Computed values

When Os on Ga's site in wurtzite GaN [P63mc] (charge +2, spin 1/2, about Cs symmetry, nucleus: N with 1 Os at 1.88 Å and 3 Ga at 2.02 to 2.06 Å, 1.88 Å from the atom with the most spin, mean of 2 alike) is calculated with r2SCAN on HSE06 geometries, the quadrupole coupling eQVzz/h of ¹⁴N is 0.80 MHz and the net spin on the atom (in its Voronoi cell) is 0.077 electrons.

When B on Al's site next to Y on Al's site in wurtzite AlN [P63mc] (charge -1, spin 1/2, about Cs symmetry, nucleus: N with 4 Al at 1.85 to 1.89 Å, 2.98 Å from the atom with the most spin) is calculated with r2SCAN on HSE06 geometries, the quadrupole coupling eQVzz/h of ¹⁴N is -0.27 MHz and the net spin on the atom (in its Voronoi cell) is 0.049 electrons.

We ran r2SCAN on HSE06 geometries on a cadmium atom occupying a silicon lattice site in β-trisilicon tetranitride [P63/m] (charge 0, spin 1, about Cs symmetry, nucleus: N with 3 Si at 1.74 to 1.77 Å, 2.86 Å from the atom with the most spin, mean of 2 alike) and found that its quadrupole coupling eQVzz/h of ¹⁴N is -1.61 MHz and its net spin on the atom (in its Voronoi cell) is 0.072 electrons.

When a complex of a beryllium atom occupying a boron lattice site and a carbon atom occupying a nitrogen lattice site in h-boron nitride [P63/mmc] (at the measured lattice, charge 0, spin 1, about C2v symmetry, nucleus: N with 2 B at 1.41 to 1.42 Å and 1 Be at 1.51 Å, 2.75 Å from the atom with the most spin, mean of 2 alike) is calculated with r2SCAN on HSE06 geometries (remark: the ground state is unsure), the quadrupole coupling eQVzz/h of ¹⁴N is -1.79 MHz and the net spin on the atom (in its Voronoi cell) is 0.047 electrons.